W6RhPt in P4/mmm, +1% biaxial strain in the (001) plane | MACE-MPA-0 (machine-learned potential) | volume 15.7 Å³ per atom